{"compound": "unmodified HfO2(-111) in the monoclinic phase", "system": "ordered monolayer of the amine C6H7N (R-NH2 → RNH2*, R = phenyl)", "method": "optB88-vdW on rev-vdW-DF2 geometries", "remark": "not checked against measurements; a small difference, which magnifies errors; at one density or more, protons moved, so the layer isn't quite the equation's product", "reaction energy per added molecule (on going from 2.29 to 4.58 per nm², negative if favourable) [eV]": -1.0}
{"compound": "α-cristobalite SiO2(101) with 4.9 Cl per nm²", "system": "inhibitor layer of aniline (bound by aniline + Cl* → C6H6N* + HCl), 1.63 nm² cell", "method": "HSE06-D3(BJ)//r2SCAN+rVV10", "remark": "r2SCAN+rVV10 missed its lab check on layers' densities and losses; this layer may not form", "reaction energy per added molecule (from 3.7 to 4.3 per nm²) [eV]": -0.13, "reaction energy per added molecule (from 4.3 to 4.9 per nm²) [eV]": -0.17}
{"compound": "clean Ru(0001)", "system": "ordered monolayer of the phosphonic acid C2H7O3P (R-PO(OH)2 → RPO3H* + ½ H2, R = ethyl)", "method": "r2SCAN+rVV10 on rev-vdW-DF2 geometries", "remark": "not checked against measurements; a small difference, which magnifies errors", "reaction energy per added molecule (on going from 3.17 to 3.97 per nm², negative if favourable) [eV]": -2.6, "reaction energy per added molecule (on going from 3.97 to 4.54 per nm², negative if favourable) [eV]": -3.1}
{"compound": "clean W(110)", "system": "ordered monolayer of the thiol C7H8S (R-SH → RS* + ½ H2, R = benzyl)", "method": "rev-vdW-DF2", "remark": "not checked against measurements; a small difference, which magnifies errors", "reaction energy per added molecule (on going from 3.54 to 4.04 per nm², negative if favourable) [eV]": -2.4, "reaction energy per added molecule (on going from 4.04 to 4.72 per nm², negative if favourable) [eV]": -2.5}
{"compound": "bare Mo(110)", "system": "inhibitor layer of HCOOH (bound by HCOOH → CHO2* + ½ H2), 1.54 nm² cell", "method": "RPBE//r2SCAN+rVV10", "remark": "r2SCAN+rVV10 missed its lab check on layers' densities and losses", "reaction energy per added molecule (from 5.2 to 6.5 per nm²) [eV]": -1.17}
{"compound": "bare Cu(111)", "system": "ordered monolayer of the carboxylic acid C12H24O2 (R-COOH → RCOO* + ½ H2, R = undecyl)", "method": "rev-vdW-DF2", "remark": "not checked against measurements; a small difference, which magnifies errors", "reaction energy per added molecule (on going from 3.64 to 4.55 per nm², negative if favourable) [eV]": -1.6, "reaction energy per added molecule (on going from 4.55 to 5.21 per nm², negative if favourable) [eV]": -1.4}
{"compound": "amorphous Ta2O5 with 4.7 OH per nm²", "system": "inhibitor layer of butanethiol (bound by BuSH + OH* → C4H9S* + H2O), 1.27 nm² cell", "method": "HSE06-D3(BJ)//r2SCAN+rVV10", "remark": "r2SCAN+rVV10 missed its lab check on layers' densities and losses; one patch of a glass that a learned potential made; the full layer is unfavourable at 200 °C and 100 Pa; the slab has a lower form", "reaction energy per added molecule (from 2.4 to 3.1 per nm²) [eV]": -0.17, "reaction energy per added molecule (from 3.1 to 3.9 per nm²) [eV]": 0.21}
{"compound": "Cu2O(100) with 5.6 bridging OH/nm² (model of native copper oxide)", "system": "inhibitor layer of butylphosphonic acid (bound by BuPO3H2 + OH* → PC4H10O3* + H2O), 1.43 nm² surface unit cell", "method": "r2SCAN+rVV10", "remark": "this method missed its lab check on layers' densities and losses", "reaction energy per added molecule (from 0 to 0.7 per nm²) [eV]": -1.03, "reaction energy per added molecule (from 0.7 to 1.4 per nm²) [eV]": -1.46, "reaction energy per added molecule (from 1.4 to 2.1 per nm²) [eV]": -1.16, "reaction energy per added molecule (from 2.1 to 2.8 per nm²) [eV]": -1.51, "reaction energy per added molecule (from 2.8 to 3.5 per nm²) [eV]": -1.37, "reaction energy per added molecule (from 3.5 to 4.2 per nm²) [eV]": -1.36}
{"compound": "clean TiN(100)", "system": "inhibitor layer of (diethylamino)trimethylsilane (bound by SiMe3(NEt2) → SiC7H18N* + ½ H2), 1.78 nm² surface unit cell", "method": "r2SCAN+rVV10", "remark": "this method missed its lab check on layers' densities and losses; this layer may not form", "reaction energy per added molecule (from 0 to 0.6 per nm²) [eV]": -0.71, "reaction energy per added molecule (from 0.6 to 1.1 per nm²) [eV]": -0.66, "reaction energy per added molecule (from 1.1 to 1.7 per nm²) [eV]": -0.78, "reaction energy per added molecule (from 1.7 to 2.2 per nm²) [eV]": -0.10}
{"compound": "clean Au(111)", "system": "ordered monolayer of the thiol C12H10S (R-SH → RS* + ½ H2, R = biphenyl-4-yl)", "method": "r2SCAN+rVV10 on rev-vdW-DF2 geometries", "remark": "not checked against measurements; without the metal adatoms that real thiolates bind; without the herringbone reconstruction; a small difference, which magnifies errors", "reaction energy per added molecule (on going from 3.43 to 3.92 per nm², negative if favourable) [eV]": -0.3, "reaction energy per added molecule (on going from 3.92 to 4.58 per nm², negative if favourable) [eV]": -0.4}
{"compound": "bare rutile SnO2(110)", "system": "ordered monolayer of the thiol C8H18S (R-SH → RS* + H*, R = octyl, H* on a surface anion)", "method": "rev-vdW-DF2", "remark": "not checked against measurements; sensitive to the slab's thickness; a small difference, which magnifies errors; at one density or more, the slab's gap closes, so charge may pass between its sides", "reaction energy per added molecule (on going from 3.11 to 4.66 per nm², negative if favourable) [eV]": -0.7}
{"compound": "clean Ir(111)", "system": "inhibitor layer of aniline (bound by aniline → aniline*), 1.59 nm² surface unit cell", "method": "optB88-vdW//r2SCAN+rVV10", "remark": "r2SCAN+rVV10 missed its lab check on layers' densities and losses; one more molecule would fit", "reaction energy per added molecule (from 0.6 to 1.3 per nm²) [eV]": -1.71, "reaction energy per added molecule (from 1.3 to 1.9 per nm²) [eV]": -0.95}
{"compound": "bare Ta(110)", "system": "ordered monolayer of the carboxylic acid C19H38O2 (R-COOH → RCOO* + ½ H2, R = octadecyl)", "method": "optB88-vdW on rev-vdW-DF2 geometries", "remark": "not checked against measurements; a small difference, which magnifies errors; at one density or more, a carboxylate has bent over, and binds through its carbon too", "reaction energy per added molecule (on going from 3.72 to 4.35 per nm², negative if favourable) [eV]": -8.0, "reaction energy per added molecule (on going from 4.35 to 5.21 per nm², negative if favourable) [eV]": -3.2}
{"compound": "hydroxylated α-Al2O3(0001), with 15.3 bridging OH per nm²", "system": "ordered monolayer of the aminosilane C15H35NSi (O-H* + R-SiMe2(NMe2) → O-SiMe2R* + HNMe2, R = undecyl)", "method": "optB88-vdW on rev-vdW-DF2 geometries", "remark": "not checked against measurements; a small difference, which magnifies errors", "reaction energy per added molecule (on going from 2.04 to 2.56 per nm², negative if favourable) [eV]": -2.0, "reaction energy per added molecule (on going from 2.56 to 3.41 per nm², negative if favourable) [eV]": 1.9}
{"compound": "a-Si3N4 surface bearing 4.3 NH2 groups and 4.3 NH groups per nm²", "system": "inhibitor layer of phenol (bound by phenol → C6H5O* + H*, opening a bond of the surface), 1.16 nm² surface unit cell", "method": "HSE06-D3(BJ)//r2SCAN+rVV10", "remark": "r2SCAN+rVV10 missed its lab check on layers' densities and losses; one patch of a glass that a learned potential made; sensitive to the site; the slab has a lower form", "reaction energy per added molecule (from 0 to 0.9 per nm²) [eV]": -1.89, "reaction energy per added molecule (from 0.9 to 1.7 per nm²) [eV]": -1.81, "reaction energy per added molecule (from 1.7 to 2.6 per nm²) [eV]": -1.10}
{"compound": "clean Co(0001)", "system": "ordered monolayer of the phosphonic acid C11H23O3P (R-PO(OH)2 → RPO3H* + ½ H2, R = undec-10-enyl)", "method": "rev-vdW-DF2", "remark": "not checked against measurements; a small difference, which magnifies errors", "reaction energy per added molecule (on going from 3.17 to 3.81 per nm², negative if favourable) [eV]": -2.3, "reaction energy per added molecule (on going from 3.81 to 4.76 per nm², negative if favourable) [eV]": -2.9}